| Crystal | System | Method | Remark | Result |
|---|---|---|---|---|
| non-crystalline InGaZnO4 formed by cooling at 3 kelvin per picosecond | O atom (bonded to 2 In, 1 Ga and 1 Zn; 2.78 Å from the defect) at interstitial H (charge -1; as a hydroxyl; nearest metals In at 2.3 Å, Ga at 2.5 Å, In at 2.5 Å, Ga at 2.8 Å and Zn at 3.0 Å) | r2SCAN | not checked against measurements; a learned potential made the glass; metals trap two of the electrons, and in HSE06 such forms are almost never as stable as charge +1; without the cell's charged background, about 0.2 eV higher per unit of positive charge; with the core hole its sign may differ | ΔE_B(O 1s, initial state) with respect to the pristine-film O average 0.58 eV; defect-induced initial-state shift in the O 1s binding energy of the same atom 0.20 eV |
| a-In-Zn-O (cation ratio In:Zn = 1:1) | O atom (bonded to 2 In and 2 Zn; 3.09 Å from the defect) at interstitial H (charge -1; as H on metal; nearest metals Zn at 1.7 Å, Zn at 1.8 Å, In at 2.2 Å, Zn at 3.3 Å and Zn at 3.3 Å) | r2SCAN | not checked against measurements; a learned potential made the glass; usually not the lowest form at this charge; includes a lasting rearrangement of the glass; without the cell's charged background, about 0.2 eV higher per unit of positive charge; with the core hole its sign may differ | ΔE_B(O 1s, initial state) with respect to the pristine-film O average 0.07 eV; defect-induced initial-state shift in the O 1s binding energy of the same atom -0.42 eV |
| a-InGaZnO (In:Ga:Zn = 5:1:3) | O atom (bonded to 1 In, 1 Ga and 2 Zn; 2.78 Å from the defect) at an O vacancy (charge 0; the missing O was bonded to 2 In, 1 Ga and 1 Zn; nearest metals Ga at 1.7 Å, Zn at 1.7 Å, In at 2.5 Å, In at 3.0 Å and Ga at 3.5 Å) | r2SCAN | not checked against measurements; a learned potential made the glass; with the core hole its sign may differ | ΔE_B(O 1s, initial state) with respect to the pristine-film O average -0.39 eV; defect-induced initial-state shift in the O 1s binding energy of the same atom -0.17 eV |
| a-In-Ga-O (cation ratio In:Ga = 3:1) | O atom (bonded to 3 In and 1 Ga; to 2 In and 1 Ga without the defect; 3.02 Å from the defect) at an O vacancy holding one H (charge -1; as H on metal; the missing O was bonded to 3 In and 1 Ga; nearest metals In at 2.1 Å, Ga at 2.2 Å, In at 2.5 Å, In at 2.7 Å and In at 3.7 Å) | r2SCAN | not checked against measurements; a learned potential made the glass; it may ionize in a larger cell; metals trap two of the electrons, and in HSE06 such forms are almost never as stable as charge +1; without the cell's charged background, about 0.2 eV higher per unit of positive charge; with the core hole its sign may differ | ΔE_B(O 1s, initial state) with respect to the pristine-film O average 0.04 eV; defect-induced initial-state shift in the O 1s binding energy of the same atom -0.11 eV |
| amorphous In-Ga oxide (In:Ga = 1:5) | O atom (bonded to 1 In and 2 Ga; 2.70 Å from the defect) at an O vacancy (charge +2; the missing O was bonded to 4 Ga; nearest metals Ga at 2.2 Å, Ga at 2.2 Å, Ga at 2.5 Å, Ga at 2.7 Å and Ga at 3.5 Å) | r2SCAN | not checked against measurements; a learned potential made the glass; without the cell's charged background, about 0.2 eV higher per unit of positive charge; with the core hole its sign may differ | ΔE_B(O 1s, initial state) with respect to the pristine-film O average -0.23 eV; defect-induced initial-state shift in the O 1s binding energy of the same atom 0.48 eV |
| a-InGaZnO (In:Ga:Zn = 2:1:1) | O atom (neighbours In at 2.11 Å (which has 5 O), In at 2.12 Å (6 O), In at 2.21 Å (5 O), In at 2.32 Å (6 O)), defect-free, melt-quenched sample 4 | r2SCAN | not checked against measurements; a learned potential made the glass | ΔE_B(O 1s, initial state) with respect to the pristine-film O average 0.20 eV |
| a-InGaZnO (In:Ga:Zn = 1:3:6) | O atom (bonded to 2 Ga and 2 Zn; 2.99 Å from the defect) at an O vacancy (charge 0; the missing O was bonded to 1 In, 2 Ga and 1 Zn; nearest metals Ga at 1.7 Å, Ga at 1.7 Å, Zn at 1.8 Å, In at 2.7 Å and Ga at 3.2 Å) | r2SCAN | not checked against measurements; a learned potential made the glass; with the core hole its sign may differ | ΔE_B(O 1s, initial state) with respect to the pristine-film O average 0.57 eV; defect-induced initial-state shift in the O 1s binding energy of the same atom -0.04 eV |
| a-InGaZnO (In:Ga:Zn = 2:2:1) | O atom (bonded to 2 Ga and 1 Zn; 1.95 Å from the defect) at interstitial H (charge +1; as a hydroxyl; nearest metals Zn at 2.4 Å, In at 2.4 Å, Zn at 2.6 Å, Ga at 2.7 Å and Zn at 2.9 Å) | r2SCAN | not checked against measurements; a learned potential made the glass; without the cell's charged background, about 0.2 eV higher per unit of positive charge; with the core hole its sign may differ | ΔE_B(O 1s, initial state) with respect to the pristine-film O average 0.28 eV; defect-induced initial-state shift in the O 1s binding energy of the same atom 0.16 eV |
| a-InGaZnO (In:Ga:Zn = 1:1:2) | O atom (bonded to 2 In and 1 Zn; 3.61 Å from the defect) at an O vacancy (charge +2; the missing O was bonded to 1 Ga and 2 Zn; nearest metals Zn at 1.9 Å, Zn at 2.1 Å, Ga at 2.6 Å, Ga at 3.1 Å and Zn at 3.2 Å) | r2SCAN | not checked against measurements; a learned potential made the glass; without the cell's charged background, about 0.2 eV higher per unit of positive charge; with the core hole its sign may differ | ΔE_B(O 1s, initial state) with respect to the pristine-film O average -0.50 eV; defect-induced initial-state shift in the O 1s binding energy of the same atom -0.04 eV |
| a-InGaZnO (In:Ga:Zn = 1:1:4) | O atom (bonded to 4 Zn; 2.90 Å from the defect) at an O vacancy holding one H (charge -1; as H on metal; the missing O was bonded to 4 Zn; nearest metals Zn at 1.9 Å, Zn at 2.1 Å, Zn at 2.1 Å, Zn at 2.8 Å and Zn at 3.0 Å) | r2SCAN | not checked against measurements; a learned potential made the glass; it may ionize in a larger cell; metals trap two of the electrons, and in HSE06 such forms are almost never as stable as charge +1; without the cell's charged background, about 0.2 eV higher per unit of positive charge; with the core hole its sign may differ | ΔE_B(O 1s, initial state) with respect to the pristine-film O average 0.20 eV; defect-induced initial-state shift in the O 1s binding energy of the same atom 0.12 eV |
| a-InGaZnO (In:Ga:Zn = 3:1:2) | O atom (bonded to 4 In; 3.68 Å from the defect) at an O vacancy holding one H (charge +1; as H on metal; the missing O was bonded to 3 In; nearest metals In at 2.0 Å, In at 2.0 Å, In at 2.2 Å, Ga at 3.5 Å and Zn at 3.7 Å) | r2SCAN | not checked against measurements; a learned potential made the glass; without the cell's charged background, about 0.2 eV higher per unit of positive charge; with the core hole its sign may differ | ΔE_B(O 1s, initial state) with respect to the pristine-film O average 0.07 eV; defect-induced initial-state shift in the O 1s binding energy of the same atom 0.04 eV |
| Ga2O3 (amorphous) | O atom (bonded to 4 Ga; 3.08 Å from the defect) at an O vacancy holding two H (charge +2; as one H on metal and a hydroxyl; the missing O was bonded to 3 Ga; nearest metals Ga at 1.8 Å, Ga at 1.9 Å, Ga at 2.2 Å, Ga at 2.8 Å and Ga at 2.9 Å) | r2SCAN | not checked against measurements; a learned potential made the glass; without the cell's charged background, about 0.2 eV higher per unit of positive charge; with the core hole its sign may differ | ΔE_B(O 1s, initial state) with respect to the pristine-film O average 0.40 eV; defect-induced initial-state shift in the O 1s binding energy of the same atom 0.11 eV |